DFT results

1. B1 CaO with 2 substitutional Sr on the Ca sublattice per 16-formula-unit supercell, one quasi-random cell, stress-free, space group Fmmm: r²SCAN+rVV10 (remark: not checked against measurements) CN_eff(Ca) 6, maximum displacement d_max of Ca from its ideal site 0.04 Å, maximum displacement d_max of O from its ideal site 0.10 Å
2. tetragonal (P42/nmc) ZrO2 co-doped with 6.25 at.% Ca and 6.25 at.% Mo (cation basis), zero stress, one Zr28Ca2Mo2O64 special quasirandom structure (SQS): r²SCAN+rVV10 CN_eff(Ca) 7.7, average first-shell bond length of Ca 2.359 Å, CN_eff(Zr) 6.6, average first-shell bond length of Zr 2.150 Å, CN_eff(Mo) 4.1, average first-shell bond length of Mo 1.806 Å
3. polar orthorhombic (Pca21) Hf0.5Zr0.5O2 with Ca on 6.25% of the cation sites and compensating vacancies on 3.12% of the O sites, clamped to the polar phase's (111) plane at -2% biaxial strain, in its own lowest orientation, one quasi-random Hf15Zr15Ca2O62 cell: r²SCAN+rVV10 CN_eff(Ca) 6.0, average first-shell bond length of Ca 2.292 Å, CN_eff(Hf) 6.6, average first-shell bond length of Hf 2.111 Å, CN_eff(Zr) 6.5, average first-shell bond length of Zr 2.126 Å